Simulation summary

Compound & Space group & System & Method & Remark & Result \\
\hline
LaNi2BiAs & P4/nmm & - & WC & doubtful & electronic DOS in a window of about ±0.2 eV centered on the Fermi energy 0.457 states/eV per atom \\
WMnFeAl & F-43m & - & SOGGA & - & electronic DOS in a window of about ±0.2 eV centered on the Fermi energy 0.248 states/eV per atom; avg. Fermi velocity v$_F$ 2.197 10⁵ m/s \\
MgY$_2$(1 1 0) surface & P4/mmm & 10.3 Å thick film & WC & - & electronic DOS in a window of about ±0.2 eV centered on the Fermi energy 1.452 states/eV per atom \\
Y$_2$ZnIn(1 1 0) surface & Fm-3m & 5.1 Å thick film & r2SCAN+SOC & - & electronic DOS in a window of about ±0.2 eV centered on the Fermi energy 0.955 states/eV per atom \\